DFT results

| Compound | System | Functional | Remark | ⁶⁷Zn quadrupole coupling constant (C_Q) [MHz] | Electric-field-gradient (EFG) asymmetry η |
|---|---|---|---|---|---|
| a-InGaZnO₄ at a low density of 5.53 g/cm³ | Zn atom (bonded to 4 O; 2.50 Å from the defect) at an O vacancy (charge 0; the missing O was bonded to 1 Ga and 2 Zn; nearest metals Zn at 1.7 Å, Ga at 1.9 Å, Zn at 2.5 Å, Zn at 3.3 Å and Ga at 3.8 Å) | r²SCAN | such values missed their lab check; a learned potential made the glass; it may ionize in a larger cell | -31.2 | 0.43 |